## Cs2FeF5 in P4/mmm, on the lattice of Rb2FeF5
HSE06 hybrid DFT results
mean distance to the nearest neighbour: 2.191 Å
mean distance from the Cs site to its 10 nearest neighbours: 3.032 Å

## Cu4GeHg2S4Se4Si in P1, #1, ε_biax = -2.4% in the (010) plane, all other strains zero
HSE06 hybrid DFT results
mean distance to the nearest neighbour: 2.274 Å
shortest distance from Hg to its first shell of neighbours: 2.535 Å
longest distance from Hg to its first shell of neighbours: 2.634 Å

## Pt2V in I4_1/amd, #141, in the MnPt2 lattice
GGA-PBEsol results
mean distance to the nearest neighbour: 2.675 Å
mean distance from the V site to its 12 nearest neighbours: 2.716 Å

## CdNi3 in I4/mmm, #139, in the Ni3Ga lattice
r2SCAN meta-GGA results
mean distance to the nearest neighbour: 2.469 Å
mean distance from the Cd site to its 12 nearest neighbours: 2.505 Å

## Ir6TaW in P-6m2, #187, ε_biax = +2% in the (0001) plane, all other strains zero
r2SCAN meta-GGA results
mean distance to the nearest neighbour: 2.744 Å
shortest distance from Ta to its first shell of neighbours: 2.769 Å
longest distance from Ta to its first shell of neighbours: 2.825 Å

## B12Y in Fm-3m, #225, in the UB12 lattice
r2SCAN meta-GGA results
mean distance to the nearest neighbour: 1.788 Å
mean distance from the Y site to its 24 nearest neighbours: 2.765 Å

## CsSrCaO6Br in R3, on the lattice of CsSrCaO6I
HSE06 hybrid DFT results
mean distance to the nearest neighbour: 2.016 Å
mean distance from the Br site to its 6 nearest neighbours: 1.800 Å

## Ge4TiV in F222, #22, ε_biax = +2.4% in the (001) plane, all other strains zero
r2SCAN meta-GGA results
mean distance to the nearest neighbour: 2.607 Å
shortest distance from Ti to its first shell of neighbours: 2.605 Å
longest distance from Ti to its first shell of neighbours: 2.909 Å

## Ag4S6SiSn in Cm, #8, sheared by +4.5% between the [100] and [010] axes
HSE06 hybrid DFT results
mean distance to the nearest neighbour: 2.328 Å
shortest distance from S to its first shell of neighbours: 2.087 Å

## Ac2I2Si in P-3m1, #164, ε_biax = +2% in the (0001) plane, all other strains zero
rev-vdW-DF2 results
mean distance to the nearest neighbour: 3.298 Å
shortest distance from Ac to its first shell of neighbours: 3.210 Å
longest distance from Ac to its first shell of neighbours: 3.430 Å

## CaNiSi2 in P6_3/mmc, #194, uniaxial strain ∥ [0001]: +2%, transverse dimensions constant
r2SCAN meta-GGA results
mean distance to the nearest neighbour: 2.501 Å
shortest distance from Si to its first shell of neighbours: 2.323 Å
longest distance from Si to its first shell of neighbours: 2.590 Å

## PbBiTe3 in P-31m, on the lattice of GeBiTe3
r²SCAN+D3(BJ) results
mean distance to the nearest neighbour: 2.901 Å
mean distance from the Pb site to its 4 nearest neighbours: 2.846 Å

## HfSe6SnZr in P3m1, #156, in the ZrTiSnSe6 lattice
rev-vdW-DF2 results
mean distance to the nearest neighbour: 2.687 Å
mean distance from the Hf site to its 6 nearest neighbours: 2.670 Å

## MnNi5 in Imm2, #44, in the MnPd5 lattice
GGA-PBEsol results
mean distance to the nearest neighbour: 2.557 Å
mean distance from the Ni site to its 12 nearest neighbours: 2.741 Å

## As2CaLaPd2 in P-3m1, #164, ε_biax = -2.25% in the (0001) plane, all other strains zero
r2SCAN meta-GGA results
mean distance to the nearest neighbour: 2.672 Å
shortest distance from Ca to its first shell of neighbours: 3.119 Å
longest distance from Ca to its first shell of neighbours: 3.182 Å

## Au2Ba4BiP in Pmmm, #47, sheared by +3.38% between the [001] and [010] axes
HSE06 hybrid DFT results
mean distance to the nearest neighbour: 3.424 Å
shortest distance from Au to its first shell of neighbours: 3.384 Å
longest distance from Au to its first shell of neighbours: 4.075 Å

## O4TaY in Cmc2_1, #36, uniaxial strain ∥ [001]: +3%, transverse dimensions constant
r2SCAN meta-GGA results
mean distance to the nearest neighbour: 2.009 Å
shortest distance from Ta to its first shell of neighbours: 1.873 Å
longest distance from Ta to its first shell of neighbours: 2.145 Å

## SeSn in P2_1/m, #11, uniaxial strain ∥ [100]: -3%, transverse dimensions constant
rVV10 results
mean distance to the nearest neighbour: 2.790 Å
shortest distance from Sn to its first shell of neighbours: 2.790 Å
longest distance from Sn to its first shell of neighbours: 2.952 Å

## Al2AuCo2FeTi2 in P-4m2, #115, ε_biax = +1.5% in the (001) plane, all other strains zero
GGA-PBEsol results
mean distance to the nearest neighbour: 2.548 Å
shortest distance from Al to its first shell of neighbours: 2.544 Å
longest distance from Al to its first shell of neighbours: 2.971 Å

## BiP2SbTe6 in Cm, #8, ε_biax = -4.5% in the (100) plane, all other strains zero
r²SCAN+D3(BJ) results
mean distance to the nearest neighbour: 2.735 Å
shortest distance from Te to its first shell of neighbours: 2.541 Å
longest distance from Te to its first shell of neighbours: 3.089 Å

## CoNiPt2W2 in P4mm, #99, in the Fe2CoPt2Ni lattice
r2SCAN meta-GGA results
mean distance to the nearest neighbour: 2.539 Å
mean distance from the W site to its 12 nearest neighbours: 2.683 Å

## AgAu6Pt in I4/mmm, #139, ε_biax = +2.25% in the (110) plane, all other strains zero
r2SCAN meta-GGA results
mean distance to the nearest neighbour: 2.904 Å
shortest distance from Ag to its first shell of neighbours: 2.894 Å
longest distance from Ag to its first shell of neighbours: 3.004 Å

## AuCr2Se4 in Fd-3m, #227, tetrahedral magnetic structure
GGA-PBEsol results
mean distance to the nearest neighbour: 2.492 Å

## Cu2LiSc2 in I4/mmm, #139, in the Sc2PtCu2 lattice
r2SCAN meta-GGA results
mean distance to the nearest neighbour: 2.651 Å
mean distance from the Li site to its 14 nearest neighbours: 3.027 Å